r²SCAN gives tetragonal GaBN2 (P-4m2) a direction-averaged hole mass m_h (harmonic mean) of 0.535 m0, a G_Hill of 182.8 GPa, a VRH Young's modulus of 446.9 GPa, a single-crystal elastic constant C11 of 535.4 GPa and a single-crystal elastic constant C12 of 61.04 GPa.
r2SCAN+D3(BJ) predicts that orthorhombic C3H5N3O8 (Cmc21) (at 8 GPa) (remark: doubtful) has a direction-averaged hole mass m_h (harmonic mean) of 3.866 m0.
GGA-PBEsol predicts that monoclinic HgLi2SiS3Se (Cc) has a direction-averaged hole mass m_h (harmonic mean) of 0.748 m0 and a total energy with respect to the Cm configuration with 67% unlike-atom pairs of 5.514 meV/atom.
OFR2 predicts that Cs2TeAt6 (I4/mmm) (remark: doubtful) has a direction-averaged hole mass m_h (harmonic mean) of 0.777 m0.
LDA gives Hf2ZrS5Se (P3m1) (remark: doubtful: the gap is so narrow that the bands may be inverted) a direction-averaged hole mass m_h (harmonic mean) of 0.270 m0.
r²SCAN predicts that HgMg4Se2Te3 (R3m) (+0.8% uniaxial strain along [11-20]) has a direction-averaged hole mass m_h (harmonic mean) of 0.296 m0, a strain-induced change in total energy of 0.254 meV/atom and a σ (uniaxial, tension positive) of 0.333 GPa.
GGA-PBEsol gives KVCl6 (F-43m) (+2% uniaxial strain along [111]) (remark: doubtful) a direction-averaged hole mass m_h (harmonic mean) of 1.536 m0.
r²SCAN gives orthorhombic CaN6 (Fddd) (ε_biax = -3.6% in the (100) plane, all other strains zero) (remark: doubtful) a direction-averaged hole mass m_h (harmonic mean) of 2.764 m0.
GGA-PBEsol predicts that Ba2SbBr (R-3m) has a direction-averaged hole mass m_h (harmonic mean) of 0.540 m0, a G_Hill of 12.82 GPa, a VRH Young's modulus of 32.41 GPa, a single-crystal elastic constant C11 of 45.70 GPa and a single-crystal elastic constant C12 of 16.13 GPa.
r2SCAN+D3(BJ) gives triclinic C4H9NO2Se (P-1) (remark: doubtful) a direction-averaged hole mass m_h (harmonic mean) of 2.673 m0.
SOGGA predicts that tetragonal Ga2Se2Te (I41md) (-0.75% biaxial strain parallel to (001)) has a direction-averaged hole mass m_h (harmonic mean) of 0.345 m0, a strain-induced change in total energy of 0.757 meV/atom and a mean in-plane stress σ_∥ (positive = tensile) of -0.481 GPa.
r²SCAN predicts that tetragonal BiAlPt2ZrHf (I-4) has a direction-averaged hole mass m_h (harmonic mean) of 0.545 m0.